Simulation summary

LaCrN2 in P3121, no. 152 | r2SCAN | volume: 14.4 Å^3/atom
RbKGeF6 in P312, no. 149 | r2SCAN | lowest zone-center optical phonon frequency (negative if imaginary): -51.55 cm⁻¹
Pt2Co3In3 in P-62m | PET-OMat-S (machine-learned potential) | lowest zone-center optical phonon frequency (negative if imaginary): 38.61 cm⁻¹
CsKHgPb in Ama2, no. 40 | HSE06 | calculated band gap: 0.59 eV
MnCoP in P-62m, no. 189 | PBEsol | bulk elastic modulus: 220 GPa
zircon-type LuVO4 in I41/amd, +0.5% uniaxial strain along [110] | r2SCAN (remark: doubtful) | hole effective mass (harmonic mean over directions): 6.482 m₀
Pd6Cu in C2/m, no. 12 | PBEsol | volume: 14.1 Å^3/atom
LaCr2AlO6 in R3, no. 146 | r2SCAN+rVV10 (remark: not the ground state) | volume: 10.7 Å^3/atom